Task: estimate the r2SCAN meta-GGA result for Si on O's site in HfZrO4 (P-1) (an ordered alloy, on the 2i site with 1 Hf + 2 Zr + 1 O neighbours at a mean 2.20 Å).
Answer: d_min(Si–O), q = +6 1.71 Å, Si dopant offset from the lattice site at q = +6 1.94 Å, d_min(Si–O), q = +4 1.67 Å, Si dopant offset from the lattice site at q = +4 1.39 Å, d_min(Si–O), q = +2 1.72 Å and Si dopant offset from the lattice site at q = +2 1.36 Å

Task: estimate the HSE06 hybrid DFT result for a silicon substitutional on titanium in tetragonal PbTiO3 (P4mm).
Answer: d_min(Si–O), q = 0 1.63 Å and Si dopant offset from the lattice site at q = 0 0.05 Å

Q: What does r2SCAN meta-GGA give for a silicon substitutional on oxygen in C-type Y2O3 (remark: this charge state isn't settled)?
A: The d_min(Si–O), q = +6 is 1.63 Å, the Si dopant offset from the lattice site at q = +6 is 2.36 Å, the d_min(Si–O), q = +5 is 1.63 Å, the Si dopant offset from the lattice site at q = +5 is 2.41 Å, the d_min(Si–O), q = +4 is 1.68 Å and the Si dopant offset from the lattice site at q = +4 is 2.35 Å.

Q: What does HSE06 hybrid DFT give for a silicon interstitial in hexagonal La2O3 (P-3m1)?
A: The d_min(Si–O), q = +4 is 1.62 Å, the d_min(Si–O), q = +2 is 1.70 Å and the d_min(Si–O), q = 0 is 1.75 Å.

Q: What does r2SCAN meta-GGA give for a silicon substitutional on hafnium in t-HfO2 (remark: this charge state isn't settled)?
A: The d_min(Si–O), q = +4 is 1.69 Å, the Si dopant offset from the lattice site at q = +4 is 0.11 Å, the d_min(Si–O), q = 0 is 1.68 Å, the Si dopant offset from the lattice site at q = 0 is 0.00 Å, the d_min(Si–O), q = -2 is 1.66 Å and the Si dopant offset from the lattice site at q = -2 is 0.11 Å.